First-principles data

## Ga₂Ca₂O₅ (space group Ima2), Cu(Ca), 1 in 8
r2SCAN results
unit cell dimension a: 14.40 Å
b-axis lattice constant: 5.542 Å
c-axis length: 5.371 Å
mean distance between the dopant and its 7 nearest neighbours: 2.322 Å
ΔV/V (per-atom volumes): -1.387 %

## AuPt₃ (space group Pmmm)
r2SCAN results
electronic density of states near the Fermi level (within about 0.4 eV): 1.176 states/eV per atom

## ordered Sn₀.₇₅Ge₀.₂₅O₂ (space group Immm), (001) facet, 10.0 Å film
PBEsol results
calculated lowest direct band-gap energy E_dir: 0.920 eV

## Au₂ZrMg₃ (space group Pmc2₁), (110) facet, 8.1 Å film
r2SCAN results
electronic density of states near the Fermi level (within about 0.2 eV): 0.537 states/eV per atom

## RhAg₂Cl₆ (space group R3̄), Rh(Ag)[0], 36-atom cell
OFR2 results
electronic density of states near the Fermi level (within about 0.4 eV): 0.634 states/eV per atom

## Rh₈W (space group I4/mmm), (110) facet, 11.4 Å film
GAM results
electronic density of states near the Fermi level (within about 0.2 eV): 1.293 states/eV per atom

## Sn₂Ge₂Se₃Te (space group Pm), Bi(Se) (site 4 of 6), 1 in 12
r²SCAN+rVV10 results
substitution energy: 1.89 eV

## CdAt₂ (space group P3̄m1), 2D sheet, 2 layers
rev-vdW-DF2 results
conduction band minimum below the vacuum level: 4.36 eV

## AgCuHf₂Ge₄ (space group P4̄m2)
r2SCAN results
calculated density: 10.08 g/cm³
average nearest-neighbor distance: 2.676 Å
average bond length from Cu to its 8 closest atoms: 2.652 Å
average bond length from Ag to its 8 closest atoms: 2.652 Å

## Hf5Co2Pt (space group Fmmm)
SOGGA results
electronic density of states near the Fermi level (within about 0.4 eV): 1.077 states/eV per atom

## Sr2RuNbO6 (space group Fm-3m), Fe substituting for Ru, 1 in 4
r2SCAN results
electronic density of states near the Fermi level (within about 0.4 eV): 0.179 states/eV per atom
spin polarization near the Fermi level: -90.19 %
net μ_spin per cell: 8 Bohr magnetons
largest local magnetic moment (spin contribution): 4.062 Bohr magnetons

## Pt4CoNiCu8 (space group P2/m)
BEEF-vdW results
electronic density of states near the Fermi level (within about 0.4 eV): 0.594 states/eV per atom
spin polarization near the Fermi level: -35.63 %
largest local magnetic moment (spin contribution): 1.752 Bohr magnetons